Computed values

compound & symmetry & functional & n(Y 4d) per atom summed over filled states & Y 4d-band center vs. E_F (occupied states) [eV] & n(Ag 4d) per atom summed over filled states & Ag 4d-band center vs. E_F (occupied states) [eV] & n(Au 5d) per atom summed over filled states & Au 5d-band center vs. E_F (occupied states) [eV] \\
\hline
Y2AgAu & P4/mmm & r²SCAN & 2.1 & -2.23 & 9.7 & -5.30 & 9.6 & -4.96 \\